DFT results

Task: estimate the r2SCAN+rVV10 result for the reaction HfCl4 → HfCl3* + Cl* (dissociative adsorption) on bare hexagonal La2O3(0001) (1.20 nm² cell).
Answer: length of the newly formed Hf-O bond in the product 1.86 Å and length of the newly formed Cl-La bond in the product 3.17 Å